crystal  space group  system  functional  remark  result
CaPt2Sn2  P4/nmm  -  r2SCAN  -  interband ε2 (0.5 eV) 50; interband ε2 (0.75 eV) 60; interband ε2 (1 eV) 39; interband ε2 (1.25 eV) 25; interband ε2 (1.5 eV) 20; interband ε2 (2 eV) 12
TaVW4Mo2  P-4m2, #115  -  r2SCAN  metallic, and in good metals electrons carry most of the heat  electronic thermal conductivity by Wiedemann Franz at 300 K 150 W/(m K); bulk over shear modulus 2.28; longitudinal sound speed 5.38 km/s; transverse sound speed 2.83 km/s; mean sound speed 3.17 km/s; Debye temperature 376 K; minimum lattice thermal conductivity 0.98 W/(m K)
Ca2AgIn3  Pmm2, #25  -  r2SCAN  -  permittivity at 633 nm (ε1) -10; permittivity at 633 nm (ε2) 21
K2CuInCl6  Fm-3m, #225  -  r2SCAN+rVV10  -  volume 24.7 Å³ per atom
Sc5Ni2Al4  Pbam  -  r2SCAN  -  unscreened plasma energy of free electrons 3.09 eV; least unscreened plasma energy over polarisations 1.60 eV; lowest plasmon 14.41 eV; plasmonic quality −ε1/ε2 at 633 nm 0.00; sunlight absorbed by an opaque piece 43 %; daylight through a 10 nm film 24 %
Li2MgUS4  P2/m, #10  -  r2SCAN  -  mean Bader charge (Li) 0.91 e; mean Bader charge (Mg) 1.71 e; mean Bader charge (U) 2.09 e; mean Bader charge (S) -1.40 e
PdCu2  I4/mmm, #139  -  r2SCAN  -  permittivity at 633 nm (ε1) -9.4; permittivity at 633 nm (ε2) 16
La2ScIr3Ge4  P-4m2, #115  193Ir Mössbauer spectroscopy  r2SCAN  -  mean isomer shift against Ir metal 0.36 mm/s
Rh3Si  I4/mcm, #140  -  r2SCAN  metallic, and in good metals electrons carry most of the heat  electronic thermal conductivity by Wiedemann Franz at 300 K (PBEsol) 14 W/(m K); bulk over shear modulus 2.84; longitudinal sound speed 5.94 km/s; transverse sound speed 2.91 km/s; mean sound speed 3.27 km/s; Debye temperature 410 K; minimum lattice thermal conductivity 1.2 W/(m K)
Sc3Ni4  R-3, #148  -  r2SCAN  metallic, and in good metals electrons carry most of the heat  bulk over shear modulus 3.85; longitudinal sound speed 5.18 km/s; transverse sound speed 2.28 km/s; mean sound speed 2.57 km/s; Debye temperature 311 K; minimum lattice thermal conductivity 0.90 W/(m K)
TmCo2Si2  I4/mmm  -  r2SCAN  -  electrons per atom (filled shells, Tm 5d) 2.3; band centre from the Fermi level (filled shells, Tm 5d) -3.27 eV; electrons per atom (filled shells, Co 3d) 8.0; band centre from the Fermi level (filled shells, Co 3d) -2.21 eV; electrons per atom (filled shells, Si 3p) 3.0; band centre from the Fermi level (filled shells, Si 3p) -3.90 eV
CeY3Ru3  R3m, #160  -  r2SCAN  -  colour CIELAB (L*) 78; colour CIELAB (a*) 1; colour CIELAB (b*) 2; colour CIELAB (C*) 2